[r2SCAN] K2AgVSe4 [Fddd], (100) surface, 4.4 Å film: γ_surf = 0.7 J/m²
[MACE-MPA-0 (machine-learned potential)] Sc₆BiSb₃Te₂ [C2, monoclinic]: cell volume per atom = 26 Å3/atom
[PBEsol] CuInGaTe₄ [P222, orthorhombic]: density of states within about 0.4 eV of the Fermi energy = 0.527 states/eV per atom, CuGa₂Te₄–CuIn₂Te₄ mixing energy (P4̄2m endmembers as reference) = 5.015 meV/atom
[mTASK] MgPbSnSe₃ [P3m1, trigonal], (112̄0) facet, t_film = 6.2 Å: ionization potential (IP) = 4.4 eV
[HSE06+D3] VNICl3 [P-1], sheet, 1 layer: computed smallest direct gap = 2.585 eV
[optB88-vdW] SrPdRuGe₂ [I4̄m2, tetragonal], (100) facet, t_film = 8.4 Å: density of states within about 0.2 eV of the Fermi energy = 0.461 states/eV per atom
[PBEsol] VMnAl₂ [P4/mmm, tetragonal], Re_Mn center, substitution level 1/8: substitutional energy = 0.6 eV
[r2SCAN] Hf₂Ti₄PdSb [Pm, monoclinic]: calculated density = 8.906 g cm⁻³, average nearest-neighbor distance ⟨dNN⟩ = 2.634 Å, cell length a = 5.241 Å, unit-cell parameter b = 5.222 Å, unit cell dimension c = 5.290 Å, angle between the a and c axes of the conventional cell = 90.15 °
[HSE06] MgZn₃O₄, (100) thin film, roughly 11 Å in thickness, outermost Zn sites occupied by Cu: magnetic moment = 0.1 μ_B/atom
[PET-OMat-S (machine-learned potential)] Fe2ZnAl [I-4m2]: bulk elastic modulus = 133 GPa
[SevenNet-l3i5 (machine-learned potential)] Y₂HfZrN₄ [P2/m, monoclinic], Hf_Zr[0] center, 64-atom supercell, elemental reference states: energy of formation = -0.2 eV
[vdW-DF3-opt1] Hf₆CO₂ [P3̄1m, trigonal]: cell volume per atom = 15 Å3/atom
[PBEsol] BaIrO5 [P-1], (010) surface, 11.6 Å film: density of states within about 0.2 eV of the Fermi energy = 0.674 states/eV per atom
[PBEsol] VCr₅ [Cmmm, orthorhombic]: θD from elastic constants = 595.4 K
[HSE06] CaCO3 [P-1], (001) surface, 18.7 Å film: CBM depth below vacuum = 0.9 eV
[HSE06] Ba3In2Ge4 [C2/m], As substituting for Ge (next to 3 In), 1 in 12: substitutional energy = -0.7 eV